Calculated properties

CeIn2 (Cmmm)
functional: r²SCAN+SOC
magnetic moment: 0.00 Bohr magnetons per atom

tetragonal As$_{2}$PtU (P4/nmm)
functional: PBEsol+SOC
magnetic moment: 0.20 Bohr magnetons per atom

CoAu2Ni2 (I4mm)
functional: r²SCAN
magnetic moment: 0.61 Bohr magnetons per atom

TaZrTi2O8 (P422)
functional: vdW-DF-C09
magnetic moment: 0.08 Bohr magnetons per atom

EuIn2 (Imma), on the lattice of EuCd2
functional: N12
magnetic moment: 2.36 Bohr magnetons per atom

vanadium dioxide(R)
functional: GGA-PBEsol
magnetic moment: 0.33 Bohr magnetons per atom

WCo6 (I4/mmm)
functional: PBEsol+SOC
magnetic moment: 1.27 Bohr magnetons per atom

Co8Sn (I4/mmm), spins ferromagnetic
functional: MGGAC
magnetic moment: 1.49 Bohr magnetons per atom